First-principles data

When Sr6SnSiNF (F-43m) is calculated with GGA-PBEsol, the lowest ω_opt(Γ) (< 0 if imaginary) is -36.80 cm-1.
When tetragonal ordered Ta₀.₁₂₅Nb₀.₈₇₅ (I4/mmm) is calculated with r²SCAN, the lowest ω_opt(Γ) (< 0 if imaginary) is 98.48 cm-1.
We ran r²SCAN on tetragonal intermetallic FeCo₂Ni (I4̄m2) and found that its lowest ω_opt(Γ) (< 0 if imaginary) is 199.7 cm-1.
When orthorhombic intermetallic Ca₈Zn₆AlCd (Cmmm) is calculated with PET-OMat-S (machine-learned potential), the lowest ω_opt(Γ) (< 0 if imaginary) is 48.55 cm-1.
We ran PET-OMAD-S (machine-learned potential) on hexagonal intermetallic Ba₅Ga₅Al (P6̄m2) and found that its lowest ω_opt(Γ) (< 0 if imaginary) is 46.67 cm-1.
We ran GGA-PBEsol on tetragonal intermetallic RhPt₅Ru₄ (P4/mmm) and found that its lowest ω_opt(Γ) (< 0 if imaginary) is 53.65 cm-1.
When Ru2Ni3 (Immm) is calculated with PET-OMat-S (machine-learned potential), the lowest ω_opt(Γ) (< 0 if imaginary) is 113.2 cm-1.
When tetragonal Zn₄Sb₂S (I4/mmm) is calculated with PET-MAD-S 1.6 (machine-learned potential), the lowest ω_opt(Γ) (< 0 if imaginary) is -89.80 cm-1.
We ran PET-OMat-S (machine-learned potential) on rhombohedral InNaS (indium sodium sulfide) (R3̄m) and found that its lowest ω_opt(Γ) (< 0 if imaginary) is -124.0 cm-1.
When rhombohedral intermetallic HfSc₃Ru₆Ni₂ (R3m) is calculated with PET-OMat-S (machine-learned potential), the lowest ω_opt(Γ) (< 0 if imaginary) is 72.56 cm-1.
When trigonal Bi₄As₂S₃ (P3̄m1) is calculated with rVV10, the lowest ω_opt(Γ) (< 0 if imaginary) is -30.97 cm-1.
We ran rVV10 on monoclinic C₇H₃IN₄ (P2₁) and found that its lowest ω_opt(Γ) (< 0 if imaginary) is 36.26 cm-1.
When C10H10Cl4N2Pt (C2/m) is calculated with r2SCAN+D3(BJ), the lowest ω_opt(Γ) (< 0 if imaginary) is 46.70 cm-1.
We ran SevenNet-l3i5 (machine-learned potential) on MgRuO4 (I41/amd) and found that its lowest ω_opt(Γ) (< 0 if imaginary) is -181.2 cm-1.
When Sc3In5 (Cmmm) is calculated with MACE-MPA-0 (machine-learned potential), the lowest ω_opt(Γ) (< 0 if imaginary) is 44.37 cm-1.
When trigonal NbCr₃CN₃ (P3m1) is calculated with PET-OMat-S (machine-learned potential), the lowest ω_opt(Γ) (< 0 if imaginary) is 141.5 cm-1.
We ran HSE on rhombohedral LiLaS₂ (lithium lanthanum sulfide) (R3̄m) and found that its lowest ω_opt(Γ) (< 0 if imaginary) is 85.99 cm-1.
When Pt2Cu7 (Immm) is calculated with r²SCAN, the lowest ω_opt(Γ) (< 0 if imaginary) is 43.29 cm-1.
We ran PET-OMAD-S (machine-learned potential) on monoclinic intermetallic Au₂Cu₄Sn₃ (C2/m) and found that its lowest ω_opt(Γ) (< 0 if imaginary) is 26.26 cm-1.
When rhombohedral Al₈PAs₅Sb₂ (R3m) is calculated with GGA-PBEsol, the lowest ω_opt(Γ) (< 0 if imaginary) is 32.18 cm-1.
When cubic intermetallic Mg₃Cu₃Bi₄ (P4̄3m) is calculated with PET-OMat-S (machine-learned potential), the lowest ω_opt(Γ) (< 0 if imaginary) is -41.63 cm-1.
When rhombohedral KNaSr₂Cl₆ (potassium sodium strontium chloride) (R3) is calculated with PET-OMAD-S (machine-learned potential), the lowest ω_opt(Γ) (< 0 if imaginary) is 63.19 cm-1.
When monoclinic HgSnGePAs (Pm) is calculated with HSE, the lowest ω_opt(Γ) (< 0 if imaginary) is 41.70 cm-1.
We ran r²SCAN on orthorhombic Au₆CdAs (gold cadmium arsenide) (Pmm2) and found that its lowest ω_opt(Γ) (< 0 if imaginary) is -65.00 cm-1.
We ran PET-OMat-S (machine-learned potential) on AuHg2AlSe4 (I-42m) and found that its lowest ω_opt(Γ) (< 0 if imaginary) is 14.14 cm-1.
When trigonal intermetallic V₂Os (P3̄m1) is calculated with SevenNet-l3i5 (machine-learned potential), the lowest ω_opt(Γ) (< 0 if imaginary) is 56.81 cm-1.
We ran SevenNet-0 (machine-learned potential) on hexagonal intermetallic Y₃Ni₂AgAl₃ (P6̄2m) and found that its lowest ω_opt(Γ) (< 0 if imaginary) is 74.06 cm-1.
When trigonal Mg₂SnS₄ (magnesium tin sulfide) (P3̄m1) is calculated with GGA-PBEsol, the lowest ω_opt(Γ) (< 0 if imaginary) is 77.05 cm-1, the average electronic part of the relative permittivity is 5.769 and the n∞ (orientational average) is 2.402.
When hexagonal CaCuAs (calcium copper arsenide) (P6̄2m) is calculated with PET-MAD-S 1.6 (machine-learned potential), the lowest ω_opt(Γ) (< 0 if imaginary) is 82.98 cm-1.
When orthorhombic ordered Ta₀.₅Nb₀.₅Mo (Pmmm) ((010) plane strained biaxially by -3%, remaining dimensions unchanged) is calculated with GGA-PBEsol, the lowest ω_opt(Γ) (< 0 if imaginary) is 175.5 cm-1.
When orthorhombic Fe₄CoMn₃B₄ (iron cobalt manganese boride) (Amm2) is calculated with PET-OMat-S (machine-learned potential), the lowest ω_opt(Γ) (< 0 if imaginary) is 163.0 cm-1.
When cubic Cs₃NaNb₄O₁₂ (cesium sodium niobium oxide) (Im3̄m) is calculated with GGA-PBEsol, the lowest ω_opt(Γ) (< 0 if imaginary) is -296.0 cm-1.